Simulation summary

r²SCAN+D3(BJ) run on Pt3HfSe6Te2 (P3m1), neutral Pt-on-Te antisite defect (site 1 of 2), 36-atom simulation cell, with respect to the elemental phases finished: formation energy = 1.58 eV
mBEEF run on SnAl2CdO6 (R3), neutral vacancy on the Al sublattice (site 1 of 2), 40-atom simulation cell, with respect to the elemental phases (remark: doubtful: it includes the strain energy of another functional's geometry) finished: formation energy = 11.68 eV
rVV10 run on TaPt6Al (P4/mmm), neutral Al vacancy, 32-atom cell, from the pure elements finished: formation energy = 2.39 eV
DFT (LDA) run on WOI3 (P42/mnm), neutral native O interstitial, 40-atom simulation cell, with respect to the elemental phases (remark: doubtful: it includes the strain energy of another functional's geometry) finished: formation energy = -2.09 eV
DFT-PBEsol run on Al8Fe4Zr (C2/m), neutral Zr-on-Al antisite defect (14-fold site), 26-atom simulation cell, with respect to the elemental phases (remark: doubtful: it relaxed to a cell whose proportions differ from the given one's by over 8%) finished: formation energy = 0.51 eV
optB88-vdW run on Na2HOBr (P21/m), neutral Br vacancy, 30-atom cell, from the pure elements (remark: doubtful: it includes the strain energy of another functional's geometry) finished: formation energy = 4.83 eV
rVV10 run on Sn2Cd3MgO6 (Pm), neutral vacancy on the Sn sublattice (site 1 of 2), 24-atom simulation cell, with respect to the elemental phases (remark: doubtful: it relaxed to a cell whose proportions differ from the given one's by over 8%) finished: formation energy = 3.29 eV
TM run on Si3Ge2Sn (I-4m2), neutral Si vacancy (next to 2 Ge and 2 Si), 30-atom cell, from the pure elements (remark: doubtful: it includes the strain energy of another functional's geometry) finished: formation energy = 0.92 eV
DFT-HSE06 run on TlGdS2 (R-3m), neutral vacancy on the S sublattice, 28-atom simulation cell, with respect to the elemental phases (remark: doubtful: it includes the strain energy of another functional's geometry) finished: formation energy = 4.04 eV
WC run on La2Pt4Ga3Al (P-4m2), neutral Pt vacancy (site 2 of 3), 30-atom cell, from the pure elements (remark: doubtful: it includes the strain energy of another functional's geometry) finished: formation energy = 1.59 eV
r²SCAN+D4 run on AlIn2P3 (C2221), neutral vacancy on the Al sublattice, 24-atom simulation cell, with respect to the elemental phases finished: formation energy = 5.45 eV
DFT-HSE06 run on W7Mo5 (Cmmm), neutral W-on-Mo antisite (site 3 of 3), 24-atom cell, W-rich (remark: doubtful: it includes the strain energy of another functional's geometry) finished: formation energy = -0.01 eV